DFT results

According to HSE06, N$_{O}$ in monoclinic hafnium dioxide (P2$_1$/c) (O site with 3 Hf ligands, mean bond length 2.08 Å, net spin moment 0 μB when the charge is +3 and 1 μB when it is +2, metastable geometry at charge +3) (remark: one charge is never the lowest (negative U); a lower electronic state was found) has an offset ΔQ of the potential energy curve minima for charge states +3 and +2 of 2.93 amu^½ Å and a maximum atomic displacement between charge states +3 and +2 of 0.24 Å.
At the transition-state theory on ωB97M-V//r2SCAN+rVV10 level, dimethylbis(methylcyclopentadienyl)hafnium adsorbed on AlN(0001) with 0.75 ML NH$_2$ + 0.25 ML NH$_3$ on the surface Al atoms (1.00 nm² surface unit cell) (remark: not checked against measurements; the polar slab has an unscreened field) shows an Arrhenius parameter E$_a$ of molecular desorption at 250 °C of 0.73 eV, a log10 of the first-order rate constant for molecular desorption in s⁻¹ at 150 °C of 8.8, a log10 of the first-order rate constant for molecular desorption in s⁻¹ at 250 °C of 10.4, a log10 of the first-order rate constant for molecular desorption in s⁻¹ at 350 °C of 11.6 and a log10 of the first-order rate constant for molecular desorption in s⁻¹ at 450 °C of 12.3.
According to PBEsol on HSE06 geometries, the (P$_{C}$–H$_{i}$) defect complex in 4H-carborundum (P6$_3$mc) (4H polytype, charge +1, spin 1/2, on the hexagonal site of C, about Cs symmetry, nucleus: P with 1 H at 1.72 Å and 4 Si at 2.15 to 2.18 Å, part of the defect, 1.72 Å from the atom with the most spin) (remark: this charge is never the stable one) has a spin-up minus spin-down electron count in the atom's Voronoi cell of 0.108 electrons.
According to RPBE + dilute-defect thermodynamics, Vac$_{V}$ in vanadium disilicide (P6$_2$22) (remark: the same calculation in r2SCAN missed its lab check on diffusion in compounds) has an effective defect formation energy E$_f$,eff from the local Arrhenius slope of concentration at 300 °C, stoichiometric compound of 1.92 eV, an E$_f$^eff (300 °C, 0.2 at.% excess Si) of 0.00 eV and an E$_f$^eff (300 °C, 0.2 at.% excess V) of 3.19 eV.
According to r2SCAN+rVV10, non-polar orthorhombic (Pbcn) Hf0.5Zr0.5O2 with Sn on 6.25% of the cation sites (stress-free, one quasi-random Hf15Zr15Sn2O64 cell) has an effective coordination of Sn atoms of 5.9, a mean bond distance of Sn to its bonded neighbours of 2.065 Å, an effective coordination of Hf atoms of 5.8, a mean bond distance of Hf to its bonded neighbours of 2.081 Å, an effective coordination of Zr atoms of 5.8 and a mean bond distance of Zr to its bonded neighbours of 2.096 Å.
At the CCSD(T)//ωB97X-D3(BJ) level, the dissociation of an isolated SnFI$_3$ molecule into SnI$_3$ and F⁻ upon capture of a free electron (remark: not checked against measurements) shows a thermodynamic threshold energy at 0 K of 1.19 eV.
According to GGA-PBEsol, a single Ru adatom on a pseudomorphic two-layer Pd film on Ru(0001) (remark: the same calculation in r2SCAN+rVV10 missed its lab check on metal adatoms; the added element's arrangement is assumed) has an energy change on adsorbing an isolated atom on the surface (negative if bound) of -4.457 eV.
According to HSE06 on r2SCAN geometries, an O atom (neighbours Zn at 1.85 Å (which has 4 O), Zn at 1.98 Å (4 O), Zn at 2.00 Å (4 O), In at 2.26 Å (6 O); 2.45 Å from the defect) at interstitial H (charge 0; as H on metal; nearest metals Zn at 1.8 Å, Zn at 2.4 Å, Ga at 2.4 Å, In at 2.5 Å and In at 2.9 Å) in InGaZnO$_4$ (amorphous) (remark: a learned potential made the glass; this form is never the stable one in HSE06) has a ¹⁷O isotropic hyperfine coupling constant of -24.1 MHz, a smallest-magnitude principal value of the ¹⁷O hyperfine tensor of -9.0 MHz, an intermediate-magnitude ¹⁷O A-tensor principal component of -9.1 MHz and an oxygen-17 principal hyperfine parameter A of largest magnitude of -54.3 MHz.
At the ωB97M-V/SMD//B3LYP-D4 level, the second activated complex in the rupture of the Si–N bond of Si(NH$_2$)F$_2$–N(SiH$_3$)$_2$ (a cluster mimicking silicon nitride) by OH⁻ in aqueous medium (3 further explicit waters, etchant at 1 mol/L, associative path; at this point: 2 H transfers) shows a Wiberg bond index (WBI) for the Si-N bond to the departing group of 0.73, an intrinsic atomic orbital partial charge on the central silicon atom of 1.90 e and an IAO charge q(N) of the leaving atom of -1.32 e.
According to r²SCAN, a Ga atom (bonded to 4 O; 3.30 Å from the defect) at interstitial H (charge -1; as a hydroxyl; nearest metals In at 2.7 Å, In at 2.7 Å, In at 2.7 Å, Ga at 2.8 Å and In at 3.2 Å) in amorphous In-Ga-O with In:Ga = 3:1 (remark: not checked against measurements; a learned potential made the glass; metals trap two of the electrons, and in HSE06 such forms are almost never as stable as charge +1; includes a lasting rearrangement of the glass; without the cell's charged background, about 0.2 eV higher per unit of positive charge; with the core hole its sign may differ) has an initial-state Ga 1s core-level binding energy shift relative to the Ga average in the defect-free film of 0.25 eV and an initial-state Ga 1s core-level binding energy shift relative to the same atom in the defect-free structure of 0.17 eV.
At the optB88-vdW on rev-vdW-DF2 geometries level, an ordered monolayer of the phosphonic acid C18H39O3P (R-PO(OH)2 → RPO3H* + ½ H2, R = octadecyl) on adsorbate-free Cu(111) surface (1-molecule cell, 4.55 molecules/nm²) (remark: this kind of calculation missed its lab check; such changes were mostly too negative; noisy by about 0.05 eV) shows a WF shift vs. uncoated substrate of -0.96 eV.
According to B2GP-PLYP-D3(BJ)//ωB97X-D3(BJ), the gas-phase ion-pair process e⁻ + GeH$_3$(NH$_2$) → GeH$_3$⁺ + NH$_2$⁻ + e⁻ (remark: not checked against measurements) has a thermodynamic threshold energy at 0 K of 10.79 eV.
At the HSE06 level, Ta$_{Hf}$ in ordered Hf$_{0.5}$Zr$_{0.5}$O$_2$ (Pc) (chemically ordered alloy, most stable configuration at every charge state) (remark: not checked against measurements) shows a shift of the defect formation energy on -1.5% hydrostatic volume change, q = +1, Fermi level pinned at the valence band maximum of -73 meV, a shift of the defect formation energy on +1.5% hydrostatic volume change, q = +1, Fermi level pinned at the valence band maximum of 61 meV, a formation energy at -2% (001) biaxial strain relative to the unstrained crystal, charge state +1, Fermi level at the valence band maximum of -124 meV, a formation energy at +2% (001) biaxial strain relative to the unstrained crystal, charge state +1, Fermi level at the valence band maximum of 60 meV, a formation energy relative to the unstrained crystal at -1% strain under [100] uniaxial stress, charge +1, Fermi energy at the valence band edge of 11 meV and a formation energy relative to the unstrained crystal at +1% strain under [100] uniaxial stress, charge +1, Fermi energy at the valence band edge of -15 meV.
At the r²SCAN level, arsenic on a silicon site at a coherent twin boundary (CTB) on (111) in elemental silicon (Fd$\bar{3}$m) (q = +1) shows a Bader charge on As at the site closest to the fault plane of -1.19 e, a shortest interatomic distance from As at the site adjacent to the fault plane (closest site) of 2.425 Å, a Q$_{Bader}$(As), far from the fault of -1.21 e and a d$_{NN}$(As) far from the fault of 2.424 Å.
According to RPBE, a single cobalt adatom on a pseudomorphic nickel monolayer on cobalt (0001) (remark: the added element's arrangement is assumed) has a nearest-neighbour distance to Ni at the preferred adsorption site of 2.31 Å, a Δz from the clean surface's topmost atom, at the most stable binding site of 1.77 Å, a net atomic charge from Bader analysis at the most stable site of 0.16 e, an adatom spin moment magnitude (Hirshfeld) at the preferred adsorption site of 2.21 μB and a hcp versus fcc hollow energy difference, hcp minus fcc of -0.052 eV.
According to rev-vdW-DF2, the loss of one H atom from adsorbed AlH$_2$F to the Al/Ni-terminated NiAl(110) surface, leaving AlHF* and H* (remark: this method missed its lab check) has a forward barrier E$_a$,fwd, referenced to the adsorbed reactant of 0.09 eV and an apparent activation barrier, referenced to the gas-phase reactant of -1.91 eV.
According to HSE06, an added N atom (bonded to 3 Si at 1.71 to 1.76 Å; 4.1 Å into the 4H-SiC from the interface at the Si face (0001) of 4H-SiC) at a C vacancy with 3 N in place of 3 Si beside it (charge -3; 3.8 Å into the 4H-SiC from the interface at the Si face (0001) of 4H-SiC) in a stack of SiO$_2$ on 4H-SiC(0001) and (000-1) (remark: one small model of the interface; includes a wider rearrangement of the stack; atoms move off their sites) has a ground-state intrinsic atomic orbital charge q$_{IAO}$ of N of -1.05 e.
At the HSE06 on r2SCAN geometries level, an O atom (bonded to 3 In and 1 Zn; 3.17 Å from the defect) at an O vacancy holding two H (charge +2; as one H on metal and a hydroxyl; the missing O was bonded to 3 In and 1 Zn; nearest metals In at 2.1 Å, In at 2.1 Å, In at 2.6 Å, Zn at 2.7 Å and In at 3.6 Å) in amorphous InGaZnO_x (In/Ga/Zn molar ratio 5/1/3) (remark: such values missed their lab check; a learned potential made the glass; includes a lasting rearrangement of the glass) shows an oxygen-17 quadrupolar coupling C_Q of 2.88 MHz.
At the ωB97M(2)//PBE0-D3(BJ) level, the gas-phase reaction GeH3(nPr) → GeH2 + C3H8 (remark: the same calculation in ωB97M-V missed its lab check) shows a one-step enthalpic barrier at 298 K of 253.2 kJ/mol.
At the transition-state theory on optB88-vdW//r2SCAN+rVV10 (no better than guessing on published processes) level, the initial uptake of SiH3(NSi2H6) with no inhibitor on clean TiN(100) vs. amorphous Si$_3$N$_4$ (4.3 NH$_2$/nm², 4.3 NH/nm²) (p$_{precursor}$ = 10 Pa) (remark: r2SCAN+rVV10 missed its lab check on sticking probabilities; first steps on ideal surfaces, not a film's selectivity; one patch of a glass that a learned potential made; the slab has a lower form; this approach missed its lab check on selectivity; uptake on Si3N4 may be too low; uptake on TiN(100) may be too high) shows a base-10 logarithm of the TiN(100)-to-Si$_3$N$_4$ uptake rate ratio at 150 °C of 8.1.
According to PBE0-D3(BJ), gaseous Sr(C5Me5)2 has a dipole moment of the molecule, μ of 2.30 D, an E$_{HOMO}$ of -5.14 eV, a calculated HOMO–LUMO gap of 4.13 eV, a zero-point correction of 1156.8 kJ/mol, a molar entropy under standard conditions of pressure, 298 K of 752 J/(mol K) and a strongest infrared absorption peak, harmonic wavenumber of 3021 cm-1.
At the PBE0-D3(BJ)//ωB97X-D3(BJ) level, the dissociation of an isolated MoFCl$_5$ molecule into MoCl$_5$ and F⁻ upon capture of a free electron (remark: not checked against measurements) shows a thermodynamic threshold energy at 0 K of -0.51 eV.
According to rev-vdW-DF2//r2SCAN+rVV10, trisilylamine adsorbed on Si0.5Ge0.5(100)-(2×1), with one Cl on each dimer atom (adsorbed without dissociation, 0.82/nm²) (remark: not checked against measurements; one random arrangement of the alloy; at best metastable, as a reacted form is lower in r2SCAN+rVV10) has an E$_{ads}$ (negative for stable adsorption) of -0.31 eV.
At the RPBE on rescaled rev-vdW-DF2 geometries level, I in place of one Ta atom 0.8 Å below the Si-terminated TaSi2(10-12) surface (I relaxes off the site) (remark: the same calculation in rev-vdW-DF2 missed its lab check on pure metals; a host atom moved far off its site; reference state: metastable, as a structure with a displaced host atom lies lower) shows a segregation energy ΔE$_{seg}$ referenced to a like site 4.2 Å beneath the surface (negative values favour this site) of -5.91 eV.